Simulation summary

[r²SCAN ΔSCF on r²SCAN+rVV10 geometries] dried amorphous SiO2 surface with strained, exposed Si and a free OH density of 1.4 nm⁻², C atom (in C2H4; bonded to 2 H and C, and to O of the surface) of reacted C2H4 (inserted into a surface Si-O bond), surface coverage 0.69 nm⁻² (remark: its lab check passed, but had no case like this; one small patch, and a learned potential made the glass; the surface is metastable, as it has a lower form; other products may be lower): C 1s core-electron binding energy (CEBE) from the adsorbate-free substrate's vacuum level on a scale anchored to one measured line = 292.40 eV
[PBEsol ΔSCF on r²SCAN+rVV10 geometries] amorphous InGaZnO4 with 6.9 OH per nm², C atom (bonded to H and 2 C; one of 5 alike) of intact adsorbed aniline, coverage 0.86 per nm² (remark: its lab check passed, but had no case like this; one small patch, and a learned potential made the glass; the surface is metastable, as it has a lower form): C 1s core-electron binding energy (CEBE) from the adsorbate-free substrate's vacuum level on a scale anchored to one measured line = 289.80 eV